Simulation summary

Within rev-vdW-DF2//r²SCAN+rVV10, the reaction EtI → C2H4I* + H* (by C-H scission, with the H going to the surface's N; EtI = iodoethane) on clean TiN(100) surface (1.16 nm² cell) (remark: r2SCAN+rVV10 missed its lab check on barriers; a lower path may exist) is found to have a reaction barrier from the adsorbed state of 1.12 eV and a ΔE‡ relative to the separated reactants of 0.52 eV.

The reaction C8H10N* + H2 → PhNMe2 + H* at a full inhibitor layer of N,N-dimethylaniline (bound by PhNMe2 → C8H10N* + ½ H2; 2.0 per nm²) on clean Mo(110) (1.54 nm² cell) was studied in rev-vdW-DF2//r²SCAN+rVV10 (remark: r2SCAN+rVV10 missed its lab check on layers' densities and losses), where its reaction barrier from the adsorbed state equals 0.58 eV, its ΔE‡ relative to the separated reactants equals 0.51 eV, its largest step barrier relative to a minimum on the path equals 1.75 eV, its final-state energy with products adsorbed, relative to reactants at infinite separation equals -0.46 eV, its energy of the separated products relative to the separated reactants equals 2.03 eV and its desorption energy of the gaseous by-product equals 2.49 eV.

Within optB88-vdW//r²SCAN+rVV10, the reaction Si3H8 → Si2H5* + SiH3* on bare Si0.5Ge0.5(100), with buckled dimers (p(2×2)) (1.22 nm² cell) (remark: r2SCAN+rVV10 missed its lab check on barriers; a lower path may exist; one random arrangement of the alloy) is found to have a reaction barrier from the adsorbed state of 0.74 eV and a ΔE‡ relative to the separated reactants of -0.10 eV.

Within r²SCAN+rVV10, the reaction C7H18NSi* + H2O → SiMe3(NEt2) + OH* at a full inhibitor layer of (diethylamino)trimethylsilane (bound by SiMe3(NEt2) → SiC7H18N* + ½ H2; 1.9 per nm²) on clean Ru(0001) (1.57 nm² cell) (remark: this method missed its lab check on layers' densities and losses; includes a rearrangement of the surface) is found to have a reaction barrier from the adsorbed state of 0.69 eV.

Within ωB97M-V//r²SCAN+rVV10, the reaction O-H* + Ru(EtCp)2 → O-Ru(EtCp)* + EtCpH (Ru(EtCp)2 = bis(ethylcyclopentadienyl)ruthenium) at a full inhibitor layer of (dimethylamino)trimethylsilane (bound by SiMe3(NMe2) + H* → SiC3H9* + C2H7N; 3.1 per nm²) on hydroxylated monoclinic HfO2(-111) surface with 2.3 terminal and 2.3 bridging OH groups per nm² (1.31 nm² cell) (remark: not checked against measurements; crowded by its periodic images; from a constrained structure, not a true saddle) is found to have a reaction barrier from the adsorbed state of 6.58 eV.

Within r²SCAN+rVV10, the reaction Hf(MeCp)2Me(OMe) → C14H19HfO* + H* (by C-H scission; Hf(MeCp)2Me(OMe) = methoxo(methyl)bis(methylcyclopentadienyl)hafnium) on bare C54-phase TiSi2(001) (1.57 nm² cell) (remark: this method missed its lab check on barriers; a lower, reacted state exists; the saddle may be that of another motion; the slab has a lower form) is found to have a reaction barrier from the adsorbed state of 0.22 eV.

Within rev-vdW-DF2//r²SCAN+rVV10, the reaction C6H12BO3* + H* → C6H13BO3 at a full inhibitor layer of pinacolborane (bound by HBpin + H* → BC6H12O2* + H2; 2.7 per nm²) on amorphous Al2O3 with 7.2 OH/nm² (1.11 nm² cell) (remark: r2SCAN+rVV10 missed its lab check on layers' densities and losses; one patch of a glass that a learned potential made; the slab has a lower form) is found to have an activation energy Ea of 0.64 eV, a ΔEr (products adsorbed on the surface) of 0.53 eV, a reaction energy to the separated products of 1.29 eV and a desorption energy of the gaseous by-product of 0.76 eV.

Within optB88-vdW//r²SCAN+rVV10, the reaction Mo(MeCp)(CO)2(NO) → Mo(CO)2(NO)* + MeCp* (Mo(MeCp)(CO)2(NO) = dicarbonyl(methylcyclopentadienyl)(nitrosyl)molybdenum) on native oxide of tungsten, modeled as amorphous WO3 with 4.1 OH per nm² (1.46 nm² cell) (remark: r2SCAN+rVV10 missed its lab check on barriers; from a constrained structure, not a true saddle; one patch of a glass that a learned potential made) is found to have a reaction barrier from the adsorbed state of 1.37 eV and a ΔE‡ relative to the separated reactants of 0.38 eV.

Within optB88-vdW//r²SCAN+rVV10, the reaction MoCl5 → MoCl5* (between the inhibitors) at a full inhibitor layer of butanethiol (bound by BuSH → C4H9S* + ½ H2; 5.6 per nm²), less one molecule per cell, on clean Cu(110) (1.08 nm² cell) (remark: not checked against measurements; the adsorbed precursor is ionized, so this holds only at about one per cell; the inhibitors move aside, over an unknown barrier; the top may be a constrained point on the way into the layer) is found to have a reaction barrier from the adsorbed state of 0.43 eV.

Within optB88-vdW//r²SCAN+rVV10, the reaction O-H* + Mo(MeCp)(CO)2(NO) → O-Mo(CO)2(NO)* + MeCpH (Mo(MeCp)(CO)2(NO) = dicarbonyl(methylcyclopentadienyl)(nitrosyl)molybdenum) on amorphous Ta2O5 with 4.7 OH/nm² (1.27 nm² cell) (remark: r2SCAN+rVV10 missed its lab check on barriers; one patch of a glass that a learned potential made; the slab has a lower form) is found to have a reaction barrier from the adsorbed state of 1.16 eV and a ΔE‡ relative to the separated reactants of -0.27 eV.

Within r²SCAN+rVV10, the reaction [C2H3O2]* + Hf(MeCp)2Me2 → Me* + [C2H3O2]Hf(MeCp)2Me* (Hf(MeCp)2Me2 = dimethylbis(methylcyclopentadienyl)hafnium) at a full inhibitor layer of acetic acid (bound by AcOH → C2H3O2* + ½ H2; 7.4 per nm²), less one molecule per cell, on clean W(110) (1.48 nm² cell) (remark: not checked against measurements; from a constrained structure, not a true saddle; its electronic state is in doubt) is found to have a reaction barrier from the adsorbed state of 4.24 eV.

The reaction Ru(EtCp)2 → C14H17Ru* + H* (by C-H scission, with the H going to the surface's N; Ru(EtCp)2 = bis(ethylcyclopentadienyl)ruthenium) on bare cubic TaN(100), distorted (1.54 nm² cell) was studied in RPBE//r²SCAN+rVV10 (remark: r2SCAN+rVV10 missed its lab check on barriers; a structure isn't fully relaxed; its electronic state is in doubt; the ideal slab's distortion is peculiar to this cell), where its reaction barrier from the adsorbed state equals 1.96 eV and its ΔE‡ relative to the separated reactants equals 2.52 eV.

Within r²SCAN+rVV10, the reaction SnCl4 → SnCl3* + Cl* (opening one of the surface's Si-Si bonds) on Si(100)-(2×1), with one Cl on each dimer atom (1.18 nm² cell) (remark: this method missed its lab check on barriers; an approximate top, which may be no true saddle; its electronic state is in doubt) is found to have a reaction barrier from the adsorbed state of 2.04 eV and a ΔE‡ relative to the separated reactants of 1.71 eV.

Within HSE06-D3(BJ)//r²SCAN+rVV10, the reaction MoOCl4 → MoOCl4* (with its Mo=O added across a bond of the surface's Si, which opens) on SiO2(101) (α-cristobalite, 4.9 surface Cl/nm²) (1.63 nm² cell) (remark: r2SCAN+rVV10 missed its lab check on barriers) is found to have a reaction barrier from the adsorbed state of 2.41 eV and a ΔE‡ relative to the separated reactants of 1.81 eV.

The reaction O-H* + Mo(MeCp)(CO)2(NO) → O-Mo(CO)2(NO)* + MeCpH (Mo(MeCp)(CO)2(NO) = dicarbonyl(methylcyclopentadienyl)(nitrosyl)molybdenum) on amorphous MoO3 with an OH density of 4.1 nm⁻², as a model of native Mo oxide (1.46 nm² cell) was studied in optB88-vdW//r²SCAN+rVV10 (remark: r2SCAN+rVV10 missed its lab check on barriers; a higher saddle may lie on the way; a lower path may exist; a spin crossing wasn't calculated; one patch of a glass that a learned potential made), where its reaction barrier from the adsorbed state equals 1.25 eV and its ΔE‡ relative to the separated reactants equals -0.03 eV.

Within rev-vdW-DF2//r²SCAN+rVV10, the reaction C6H15O3Si* + H2O → Si(nPr)(OMe)3 + OH* at a full inhibitor layer of trimethoxy(propyl)silane (bound by Si(nPr)(OMe)3 → SiC6H15O3* + ½ H2; 1.8 per nm²) on clean Pt(111) (1.67 nm² cell) (remark: r2SCAN+rVV10 missed its lab check on layers' densities and losses) is found to have a reaction barrier from the adsorbed state of 1.61 eV, a ΔE‡ relative to the separated reactants of 1.14 eV, a final-state energy with products adsorbed, relative to reactants at infinite separation of 0.31 eV, an energy of the separated products relative to the separated reactants of 1.39 eV and a desorption energy of the gaseous by-product of 1.08 eV.

The reaction Ru(EtCp)* + H2 → RuH(EtCp)* + H* (with that H on an atom that held the fragment) on hydroxylated monoclinic ZrO2(-111), with 4.5 bridging OH per nm², carrying the product of O-H* + Ru(EtCp)(dmpd) → O-Ru(EtCp)* + Hdmpd (1.33 nm² cell) was studied in ωB97M-V//r²SCAN+rVV10 (remark: not checked against measurements; a barrierless path may exist; includes a rearrangement of the surface; the adsorbed and transition states count from slightly different forms of the surface; the reference surface relaxed to a lower form; the surface rearranged as it relaxed), where its reaction barrier from the adsorbed state equals 0.49 eV.

The reaction Ru(chd)(CO)3 → Ru(chd)(CO)2* + CO* (Ru(chd)(CO)3 = tricarbonyl(1,3-cyclohexadiene)ruthenium) on disordered RuO2 layer on Ru(0001), with 3.8 OH per nm² (a model of ruthenium's native oxide) (1.57 nm² cell) was studied in RPBE//r²SCAN+rVV10 (remark: r2SCAN+rVV10 missed its lab check on barriers; a lower, reacted state exists; its electronic state is in doubt; one patch of a glass that a learned potential made), where its reaction barrier from the adsorbed state equals 1.47 eV.

Within r²SCAN+rVV10, the reaction Hf(NEtMe)4 → C12H31HfN4* + H* (by C-H scission; Hf(NEtMe)4 = tetrakis(ethylmethylamido)hafnium) on clean (010) surface of orthorhombic NiSi (Pnma, b < a and b < c) (2.26 nm² cell) (remark: this method missed its lab check on barriers; the slab has a lower form) is found to have a reaction barrier from the adsorbed state of 1.08 eV and a ΔE‡ relative to the separated reactants of -2.13 eV.

Within optB88-vdW//r²SCAN+rVV10, the reaction Mo(NMe2)3* + H2 → MoH(NMe2)2* + HNMe2 on AlN(0001), with NH2 on three in four of the top Al atoms and NH3 on the rest, carrying the product of N-H* + Mo(NMe2)4 → N-Mo(NMe2)3* + HNMe2 (1.00 nm² cell) (remark: not checked against measurements; its electronic state is in doubt; the polar slab has an unscreened field; the precursor's own reaction is doubtful; the reference surface relaxed to a lower form) is found to have a reaction barrier from the adsorbed state of 1.31 eV, a ΔE‡ relative to the separated reactants of 1.18 eV and an energy of the separated products relative to the separated reactants of 0.20 eV.

The reaction O-H* + Ru(dmbd)(CO)3 → O-Ru(CO)3(dmbd·H)* (Ru(dmbd)(CO)3 = tricarbonyl(2,3-dimethylbutadiene)ruthenium) on hydroxylated rutile SnO2(110) surface, terminal OH density 4.7 nm⁻² and bridging OH density 4.7 nm⁻² (1.29 nm² cell) was studied in optB88-vdW//r²SCAN+rVV10 (remark: r2SCAN+rVV10 missed its lab check on barriers; other bonds change too; sensitive to the slab's thickness; the saddle may be that of another motion), where its reaction barrier from the adsorbed state equals 1.10 eV and its ΔE‡ relative to the separated reactants equals 0.32 eV.

Within r²SCAN+rVV10, the reaction C3H9Si* + H2O → C3H10OSi + H* at a full inhibitor layer of (dimethylamino)trimethylsilane (bound by SiMe3(NMe2) + H* → SiC3H9* + C2H7N; 2.8 per nm²) on wurtzite CoO(0001) with 5.7 bridging OH per nm² (a model of cobalt's native oxide) (1.40 nm² cell) (remark: this method missed its lab check on layers' densities and losses; a higher saddle may lie on the way; a lower path may exist; includes a rearrangement of the surface; the saddle covers only part of the step) is found to have a reaction barrier from the adsorbed state of 1.38 eV.

Within rev-vdW-DF2//r²SCAN+rVV10, the reaction Ru(EtCp)2 → C14H17Ru* + H* (by C-H scission; Ru(EtCp)2 = bis(ethylcyclopentadienyl)ruthenium) at a full inhibitor layer of butanethiol (bound by BuSH → C4H9S* + ½ H2; 6.5 per nm²) on clean NiAl(110) surface (0.92 nm² cell) (remark: not checked against measurements; a surface atom is drawn up, over an unknown barrier; an inhibitor lifts off the surface, over an unknown barrier; crowded by its periodic images; from a constrained structure, not a true saddle; includes a rearrangement of the surface; its electronic state is in doubt) is found to have a reaction barrier from the adsorbed state of 3.39 eV.

Within rev-vdW-DF2//r²SCAN+rVV10, the reaction Hf(NEtMe)4 → Hf(NEtMe)3* + NEtMe* (Hf(NEtMe)4 = tetrakis(ethylmethylamido)hafnium) on clean Co(0001) (1.47 nm² cell) (remark: r2SCAN+rVV10 missed its lab check on barriers; from a constrained structure, not a true saddle) is found to have a reaction barrier from the adsorbed state of 0.31 eV and a ΔE‡ relative to the separated reactants of -1.77 eV.